Formula  Space group  Method  Remark  Hole eff. mass (directional harmonic avg.) [m₀]
tetragonal ordered Mo0.75W0.25Se3  P4, no. 75  PBE+D3(BJ)  doubtful: the gap is so narrow that the bands may be inverted  0.552
monoclinic K4HfZrF12  C2, no. 5  GGA-PBE  doubtful  8.176